Calculated properties

As measured, KHgBr3 (phase not stated) has a formation enthalpy of -550.2 kJ/mol. revPBE+D3(BJ) predicts that KHgBr3 (R3c) (remark: doubtful: it includes the strain energy of another functional's geometry) has a formation energy of -1.19 eV per atom.